{"formula": "trigonal Nb-W compound NbW2", "sg": "P-3m1, trigonal", "xc": "revPBE", "density of states within about 0.2 eV of the Fermi level [states/eV per atom]": 0.449, "mean Fermi velocity [10⁵ m/s]": 7.706}
{"formula": "hexagonal Zn-In compound ZnIn", "sg": "P-6m2, hexagonal", "case": "keeping the CdIn lattice", "xc": "DFT (PBE)", "density of states within about 0.2 eV of the Fermi level [states/eV per atom]": 0.482, "mean Fermi velocity [10⁵ m/s]": 11.60}
{"formula": "tetragonal Cr-Au compound Cr2Au", "sg": "I4/mmm, tetragonal", "xc": "DFT (PBE)", "remark": "doubtful", "density of states within about 0.2 eV of the Fermi level [states/eV per atom]": 1.186, "mean Fermi velocity [10⁵ m/s]": 2.584}
{"formula": "Ni3Fe5", "sg": "Cmm2", "case": "at 12 GPa", "xc": "r2SCAN meta-GGA", "density of states within about 0.2 eV of the Fermi level [states/eV per atom]": 0.654, "spin polarisation near the Fermi level [%]": -55.09, "largest spin moment on one atom [μB]": 2.783}
{"formula": "cubic K2CuMnF6 (potassium copper manganese fluoride)", "sg": "Fm-3m, cubic", "xc": "DFT (PBE)", "density of states within about 0.2 eV of the Fermi level [states/eV per atom]": 0.171, "spin polarisation near the Fermi level [%]": 100, "largest spin moment on one atom [μB]": 4.049}
{"formula": "tetragonal AsFeLiO4", "sg": "I-4, tetragonal", "xc": "DFT (PBE)", "density of states within about 0.2 eV of the Fermi level [states/eV per atom]": 0.691, "spin polarisation near the Fermi level [%]": -99.78, "largest spin moment on one atom [μB]": 3.521}
{"formula": "monoclinic BaNi2As2 (barium nickel arsenide)", "sg": "C2/m, monoclinic", "case": "under biaxial strain of -1.2% in the (001) plane", "xc": "DFT (PBE)", "density of states within about 0.2 eV of the Fermi level [states/eV per atom]": 0.693}
{"formula": "monoclinic Na-Lu-Al compound NaLuAl4", "sg": "Pm, monoclinic", "case": "keeping the NaScAl4 lattice", "xc": "PW91", "density of states within about 0.2 eV of the Fermi level [states/eV per atom]": 0.431}
{"formula": "MgHgBi", "sg": "F-43m", "xc": "DFT (PBE)", "density of states within about 0.2 eV of the Fermi level [states/eV per atom]": 0.594}
{"formula": "D0c AlPt3", "xc": "DFT (PBEsol)", "density of states within about 0.2 eV of the Fermi level [states/eV per atom]": 0.491, "energy relative to the P4/mbm structure [meV/atom]": 1.61}
{"formula": "cubic TiS2 (titanium sulfide)", "sg": "Fm-3m, cubic", "xc": "PW91", "remark": "doubtful", "density of states within about 0.2 eV of the Fermi level [states/eV per atom]": 0.954}
{"formula": "trigonal TaWMo3N5 (tantalum tungsten molybdenum nitride)", "sg": "P3m1, trigonal", "xc": "DFT (PBEsol)", "density of states within about 0.2 eV of the Fermi level [states/eV per atom]": 0.433}
{"formula": "hexagonal Cu-Sn compound Cu3Sn", "sg": "P6_3/mmc, hexagonal", "case": "-3% equibiaxial strain in (0001), other strain components zero", "xc": "DFT-LDA", "density of states within about 0.2 eV of the Fermi level [states/eV per atom]": 0.239, "mean in-plane stress, positive in tension [GPa]": -10.90}
{"formula": "trigonal Co-Pd-Cu compound CoPdCu", "sg": "P-3m1, trigonal", "case": "under biaxial strain of +1.5% in the (0001) plane", "xc": "DFT (PBE)", "density of states within about 0.2 eV of the Fermi level [states/eV per atom]": 0.964, "spin polarisation near the Fermi level [%]": -65.28, "largest spin moment on one atom [μB]": 1.771}
{"formula": "AuCu4In3", "sg": "P-6m2", "xc": "PBE+SOC", "density of states within about 0.2 eV of the Fermi level [states/eV per atom]": 0.328}
{"formula": "Au2O2Se", "sg": "I4/mmm", "case": "on the lattice of Bi2O2Se", "xc": "DFT (PBE)", "remark": "doubtful", "density of states within about 0.2 eV of the Fermi level [states/eV per atom]": 0.592}